First-principles data

With r²SCAN+rVV10, we obtain for aniline adsorbed on β-Si3N4(0001) with 6.0 Cl and 6.0 NH per nm² (coverage 0.67 per nm², intact) a d_min(H_ads···Cl_surf), nonbonded of 2.90 Å.
Calculations on Ti(NMe2)4 adsorbed on Si(111), with one Cl on each top Si atom (coverage 0.87 per nm², intact) with r²SCAN+rVV10 (remark: the gap nearly closes, so it's sensitive to the cell and method) yield a d_min(H_ads···Cl_surf), nonbonded of 2.86 Å and a largest Δr(Ti–N) upon adsorption of -0.014 Å.